DFT results

When cubic elemental silicon (Fd-3m) (in tension along [210], other stresses relaxed) is calculated with r2SCAN meta-GGA, the transverse strain (perpendicular to the load and to [001], at 1% tensile strain) is -0.1 %, the transverse strain (perpendicular to the load and to [001], at 2.5% tensile strain) is -0.3 %, the transverse strain (perpendicular to the load and to [001], at 5% tensile strain) is -0.6 %, the transverse strain (perpendicular to the load and to [001], at 7.5% tensile strain) is -0.8 %, the transverse strain (perpendicular to the load and to [001], at 10% tensile strain) is -0.9 % and the transverse strain (perpendicular to the load and to [001], at 12.5% tensile strain) is -1.0 %. We ran r²SCAN+rVV10 on an O vacancy near the interface of Al2O3 on GaN(0001) (1.1 Å into the amorphous Al2O3 from interface 1, the Ga face, (0001), of GaN against Al2O3, total charge 0, reaction: the O vacancy + H2 → 2 H on its cations) (remark: one path at one site in one model; not checked against measurements) and found that its forward barrier is 0.41 eV, its reverse barrier is 1.77 eV and its reaction energy (final less initial state) is -1.36 eV.